Simulation summary

Task: estimate the r²SCAN with semicore states result for an In atom (bonded to 6 O at 2.07 to 2.32 Å) in non-crystalline InGaZnO4 (quenched, defect-free, sample ID 4) (remark: such values missed their lab check, which had only other elements; a learned potential made the glass).
Answer: ¹¹⁵In quadrupolar coupling constant C_Q -215 MHz

Q: What does r²SCAN ΔSCF on r²SCAN+rVV10 geometries give for a C atom (bonded to 3 H and 2 Al) of intact adsorbed Al2Me6 on SiO2(101) (α-cristobalite, single SiOH: 4.9 nm⁻²) (at a coverage of 0.61/nm²) (remark: its lab check passed, but had no case like this; partly dissociated, with a bond stretched by over 18%)?
A: The binding energy Eb of the carbon 1s level with respect to the vacuum level of the surface without adsorbates (calibrated to one measured line) is 289.39 eV.